orthorhombic NiCoTi2Si2 (010) (space group Pmc21), d_slab = 6.9 Å / hybrid DFT (HSE06) / work function Φ 3.84 eV
hexagonal GaAuZr (11-20) (space group P-6m2), d_slab = 6.5 Å / DFT-PBEsol / work function Φ 4.47 eV